HSE06 run on h-BN [P63/mmc], C on B's site next to C on B's site, at the measured lattice, charge +1, spin 1/2, about C2v symmetry, nucleus: B with 3 N at 1.43 to 1.47 Å, 2.51 Å from the atom with the most spin, mean of 2 alike (remark: in a test radical the isotropic part was over 25% off the all-electron value) finished: isotropic ¹¹B hyperfine coupling a = -0.78 MHz, axial ¹¹B hyperfine coupling b (A∥ = a + 2b) = -0.92 MHz